1. free-standing wurtzite (P6_3mc) AlN(10-10) slab with 6 cation layers, 2×1 slab, coverage of 3 H2O per 31 Å² on each face: r2SCAN+rVV10 (remark: not checked against measurements) surface stress σs parallel to the 6.20 Å side of the cell (+ tensile, − compressive) 1.69 N/m, surface stress perpendicular to the 6.20 Å cell edge (tensile positive) 1.68 N/m, shear surface stress along the 6.20 Å cell edge (absolute value) 0.00 N/m